DFT results

KAlBr4 in Pnna
functional: r²SCAN+rVV10
mean Bader basin volume (K): 21.6 Å³
mean Bader basin volume (Al): 5.3 Å³
mean Bader basin volume (Br): 41.6 Å³

TaSbSe4 in C2/m
functional: r²SCAN+rVV10
mean Bader basin volume (Ta): 13.8 Å³
mean Bader basin volume (Sb): 20.1 Å³
mean Bader basin volume (Se): 29.9 Å³

CuPd$_{3}$Nb$_{2}$ in P4/mmm, no. 123
functional: DFT (r2SCAN)
mean Bader basin volume (Nb): 14.2 Å³
mean Bader basin volume (Pd): 17.1 Å³
mean Bader basin volume (Cu): 11.4 Å³

Zn$_{9}$Fe$_{3}$Hf in C2/m, no. 12
functional: DFT (r2SCAN)
mean Bader basin volume (Hf): 15.9 Å³
mean Bader basin volume (Fe): 13.0 Å³
mean Bader basin volume (Zn): 14.3 Å³